formula, space group, case, functional, volume per atom [A^3/atom]
C3H9ClGe, "P21/m, No. 11", at p = 4 GPa, r2SCAN+D3(BJ), 8.7
Ti2WCo6Ni3, "R3m, No. 160", -, SevenNet-l3i5 (machine-learned potential), 11.7
TiRuRhIn, "F-43m, No. 216", -, PET-OMat-S (machine-learned potential), 15.7
Y2PdPtGa4Al8, I4/mmm, -, PBEsol, 17.9